Simulation summary

tetragonal Nb3W4Mo intermetallic (space group I4/mmm), I4/mmm-ordered, unlike-pair fraction 42% | r²SCAN | density 13.92 g/cm³ | mean distance to the nearest neighbour 2.772 Å | lattice constant a 4.537 Å | lattice constant c 25.73 Å
cubic WIrNi4 intermetallic (space group F-43m), (001) in-plane biaxial strain of -0.5% | r²SCAN | density 14.60 g/cm³ | mean distance to the nearest neighbour 2.433 Å | shortest distance from Ni to its first shell of neighbours 2.300 Å | longest distance from Ni to its first shell of neighbours 2.312 Å | strain normal to the (001) plane 0.437 %
AlO2 (space group P-1) | r2SCAN+D3(BJ) | density 2.921 g/cm³ | mean distance to the nearest neighbour 1.711 Å | lattice constant a 3.179 Å | lattice constant b 4.113 Å | lattice constant c 5.511 Å | mean distance from the O site to its first shell of neighbours 1.769 Å
V2C (space group Pnma) | PBEsol | density 5.909 g/cm³ | mean distance to the nearest neighbour 1.995 Å | lattice constant a 9.988 Å | lattice constant b 2.844 Å | lattice constant c 4.508 Å | mean distance from the V site to its 3 nearest neighbours 2.008 Å [expt.: V2C (hexagonal close-packed, P63/mmc): density = 5.665 g/cm³]
tetragonal MgPd6In intermetallic (space group P4/mmm) | r²SCAN | density 10.35 g/cm³ | mean distance to the nearest neighbour 2.789 Å | lattice constant a 3.972 Å | lattice constant c 7.905 Å | mean distance from the In site to its 12 nearest neighbours 2.818 Å
MgCu2HfSe4 (space group I-4) | r²SCAN | density 5.638 g/cm³ | mean distance to the nearest neighbour 2.463 Å | lattice constant a 5.724 Å | lattice constant c 11.61 Å | mean distance from the Hf site to its 4 nearest neighbours 2.525 Å
monoclinic strontium yttrium sulfide (SrY2S4) (space group P2/m) | HSE06 | density 3.453 g/cm³ | mean distance to the nearest neighbour 2.756 Å | lattice constant a 6.778 Å | lattice constant b 4.026 Å | lattice constant c 7.270 Å | β of the conventional cell 107.4 ° [expt.: SrY2S4 (Th3P4 type, I-43d): density = 4.25 g/cm³ (X-ray density)]
orthorhombic Ga4AlB3Sb8 (space group Pmm2) | r²SCAN | density 5.514 g/cm³ | mean distance to the nearest neighbour 2.474 Å | lattice constant a 4.090 Å | lattice constant b 8.212 Å | lattice constant c 11.77 Å | mean distance from the Sb site to its first shell of neighbours 2.515 Å